C2 Cr2 Li3 O14 P2 (P1) / r²SCAN+U / valence-band effective DOS at 300 K: 4.8e+20 cm^-3 / ΔE to next VB (same spin): 0.13 eV / magnitude of the VBM offset between spin channels: 0.98 eV
As1 O1 Pt1 Sr4 (I4mm) / r²SCAN+rVV10 / mean Bader atomic volume of strontium: 19.8 Å^3 / mean Bader atomic volume of platinum: 45.6 Å^3 / mean Bader atomic volume of arsenic: 45.5 Å^3 / mean Bader atomic volume of oxygen: 15.6 Å^3
Ag1 Ba1 Mg2 (R3m) / r2SCAN / Drude plasma frequency: 4.30 eV / root-mean-square Fermi velocity: 6.28 ×10⁵ m/s / electrical resistivity times electron MFP: 19.1 ×10⁻¹⁶ Ω m² / smallest principal plasma frequency: 2.82 eV / max. plasma freq.: 4.88 eV / product of bulk resistivity and mean free path (ρ$_{0λ}$) along the optimal axis: 15.9 ×10⁻¹⁶ Ω m²
Ba1 Ir1 Mg2 Zn1 (P4/mmm) / r2SCAN / Ba-site V$_{zz}$: 0.76 ×10²¹ V/m² / Ba-site field-gradient asymmetry parameter: 0.00 / Ba quadrupolar coupling magnitude: 4.34 MHz / highest Ba NQR frequency: 2.17 MHz / Mg-site V$_{zz}$: -4.37 ×10²¹ V/m² / Mg-site field-gradient asymmetry parameter: 0.13
LaMgIn5 (P4/mmm) / r2SCAN / formation energy per atom: -0.35 eV/atom
Cu1 La1 Ni1 (Pmma) / r2SCAN / Cu 3d orbital occupancy per atom: 9.7 / band center ε_3d − E$_{F}$ of occupied Cu states: -3.17 eV
Ag1 Cu2 O4 (I4$_{1}$/a) / r2SCAN / density of states at the Fermi energy: 0.44 per eV per atom
Cu2InIrO6 (C2/c) / r2SCAN / modulus of the Cu atomic spin moment with SO coupling: 0.40 μ_B
Au1 Ru4 Ti5 (P4/mmm) / r2SCAN / K$_{0}$: 207 GPa
Fe3 Rh4 Si1 (I4/mmm) / r2SCAN / λ$_{dip}$ (reflectance): 720 nm / reflectivity at the bottom of the spectral dip: 51 %
Cl5 Na1 Pb1 Rb2 (Cmc2$_{1}$) / r²SCAN+rVV10 / Na-site V$_{zz}$: 0.87 ×10²¹ V/m² / Na-site field-gradient asymmetry parameter: 0.53 / Na quadrupolar coupling magnitude: 2.20 MHz / highest Na NQR frequency: 1.15 MHz / Pb-site V$_{zz}$: 8.78 ×10²¹ V/m² / Pb-site field-gradient asymmetry parameter: 0.69
LiTlGa2Cl8 (R-3) / r²SCAN+rVV10 / mean atoms-in-molecules (AIM) charge on Li: 0.92 e / mean atoms-in-molecules (AIM) charge on Tl: 0.82 e / mean atoms-in-molecules (AIM) charge on Ga: 1.65 e / mean atoms-in-molecules (AIM) charge on Cl: -0.63 e
Ba3 Bi2 In4 (C2/m) / r²SCAN+rVV10 / R(450 nm): 52 % / R(550 nm): 51 % / R(633 nm): 50 % / R(650 nm): 50 %
O1 Ti3 Zn1 (Cmcm) / r2SCAN / Zn-site V$_{zz}$: 6.78 ×10²¹ V/m² / Zn-site field-gradient asymmetry parameter: 0.48 / Zn quadrupolar coupling magnitude: 20.0 MHz / highest Zn NQR frequency: 5.76 MHz / O-site V$_{zz}$: -1.01 ×10²¹ V/m² / O-site field-gradient asymmetry parameter: 0.37
Cu2 La3 P4 Zn2 (P$\bar{3}$m1) / r2SCAN / V/N: 20.0 Å^3/atom
N2 O3 Zr3 (Cm) / r²SCAN + spin-orbit coupling / VB spin splitting: 8 meV / conduction-band spin splitting Δ$_{c}$: 0.00 meV
MgCoCl4·8H2O (P-1) / HSE06 / computed min. direct gap: 4.87 eV
stannite CuZn$_{2}$GaSe$_{4}$ (I$\bar{4}$2m) / r2SCAN / CBM effective mass: 0.12 m_e
Cu1 Rb1 Se3 Y1 (P2$_{1}$/m) / r²SCAN+rVV10 / mean atoms-in-molecules (AIM) charge on Rb: 0.81 e / mean atoms-in-molecules (AIM) charge on Y: 1.94 e / mean atoms-in-molecules (AIM) charge on Cu: 0.44 e / mean atoms-in-molecules (AIM) charge on Se: -1.06 e
Ca2La3Sb3 (P63/mcm) / r²SCAN+rVV10 / resistivity–mean free path product along the worst axis: 88.1 ×10⁻¹⁶ Ω m² / current spin polarization: 33 %
Ag2 In9 La3 (Immm) / r2SCAN / R(450 nm): 58 % / R(550 nm): 58 % / R(633 nm): 59 % / R(650 nm): 59 %
KTh2V3O12 (C2/c) / r²SCAN shifted to the HSE06 gap / photon energy at which the direct absorption coefficient reaches 1 μm⁻¹: 5.00 eV / computed excess of the optical onset over the energy gap: 0.05 eV / photon energy at which the direct absorption coefficient reaches 10 μm⁻¹: 5.13 eV / direct absorption coefficient at 589 nm: 0.00 per μm / η$_{max}$ of an ideal 0.5 μm thick solar cell (direct transitions only): 0.0 %
FePd8In2 (Immm) / r2SCAN / mean atoms-in-molecules (AIM) charge on Fe: 0.85 e / mean atoms-in-molecules (AIM) charge on Pd: -0.30 e / mean atoms-in-molecules (AIM) charge on In: 0.78 e
Cu1 Na1 Te1 (P4/nmm) / r²SCAN shifted to the HSE06 gap / long-wavelength index of refraction: 2.71 / optical permittivity ε$_{opt}$: 7.35 / RI at 589 nm: 3.09 / double refraction at long wavelengths: 0.090 / Δn(589 nm): 0.065 / photon energy at which the direct absorption coefficient reaches 1 μm⁻¹: 1.75 eV
Ba4 Fe3 O12 Y1 (P$\bar{1}$) / r²SCAN+U / V/N: 14.2 Å^3/atom
Ga2 S3 Se1 Zn1 (P1) / r2SCAN / elastic stiffness C45: -0.6 GPa / elastic stiffness C46: 0.0 GPa / elastic stiffness C56: 0.7 GPa
Cd2 Cs3 Cu1 F9 (C2/m) / r²SCAN+U / V/N: 16.9 Å^3/atom
NiRu3Al4 (Pmmm) / r2SCAN / K$_{0}$: 209 GPa
Bi2 Fe1 Pt1 Zr2 (I$\bar{4}$2d) / r2SCAN / electron mass m* in the basal (ab) plane: 0.44 m_e / electron mass parallel to the c-axis: 0.42 m_e
Y3ScPd4 (Pmmm) / r2SCAN / mean atoms-in-molecules (AIM) charge on Y: 1.65 e / mean atoms-in-molecules (AIM) charge on Sc: 1.59 e / mean atoms-in-molecules (AIM) charge on Pd: -1.63 e
F3 Hg1 In3 (P2$_{1}$/m) / r²SCAN+rVV10 / mean atoms-in-molecules (AIM) charge on Hg: -0.36 e / mean atoms-in-molecules (AIM) charge on In: 0.94 e / mean atoms-in-molecules (AIM) charge on F: -0.82 e
Ba1 O7 P2 Zn1 (P$\bar{1}$) / r2SCAN / elastic stiffness C45: 4.4 GPa / elastic stiffness C46: 3.6 GPa / elastic stiffness C56: -1.8 GPa